Simulation summary

Task: estimate the r²SCAN result for Nb7Te6 (space group P-1, triclinic).
Answer: states at the Fermi level 0.44 per eV per atom

Task: estimate the r²SCAN result for CuNi2Co (space group R-3m, rhombohedral).
Answer: states at the Fermi level 0.83 per eV per atom

Q: What does r²SCAN give for AlGa2V8 (space group C2/m, monoclinic)?
A: The states at the Fermi level is 0.53 per eV per atom.

Q: What does r²SCAN give for Mo3Mn (space group Pm-3n)?
A: The states at the Fermi level is 0.91 per eV per atom.

Task: estimate the r²SCAN result for MnPt5 (space group P4/mmm).
Answer: states at the Fermi level 1.13 per eV per atom

Q: What does r²SCAN give for SnRh4Y (space group F-43m, cubic)?
A: The states at the Fermi level is 0.78 per eV per atom.

Q: What does r²SCAN give for Y3Ni2Ga9 (space group Immm)?
A: The states at the Fermi level is 0.30 per eV per atom.

Task: estimate the r²SCAN result for Ir4HfMg3 (space group P4/mmm, tetragonal).
Answer: states at the Fermi level 0.32 per eV per atom

Q: What does r²SCAN+rVV10 give for C20H20AsF6O4S12 (space group P-1, triclinic)?
A: The states at the Fermi level is 0.081 per eV per atom.

Q: What does r²SCAN give for TaBa2OS3 (space group Immm, orthorhombic)?
A: The states at the Fermi level is 0.18 per eV per atom.

Task: estimate the r²SCAN result for PdPrSb (space group P6_3/mmc, hexagonal).
Answer: states at the Fermi level 0.33 per eV per atom

Task: estimate the r²SCAN result for VAc2N3 (space group C2/c, monoclinic).
Answer: states at the Fermi level 0.45 per eV per atom